Simulation summary

Task: estimate the r2SCAN+rVV10 result for HO3V (C2).
Answer: static dielectric constant 69.7

Q: What does r2SCAN give for λ-O5Ta2 (Pbam)?
A: The static dielectric constant is 56.4.
In the lab, O5Ta2 (phase not stated) shows a static permittivity of 25 (bulk material).

Q: What does r2SCAN+rVV10 give for Na5AuSe12 (P21)?
A: The static dielectric constant is 10.7.

Task: estimate the r2SCAN result for NaCl-type SrTe.
Answer: static dielectric constant 10.5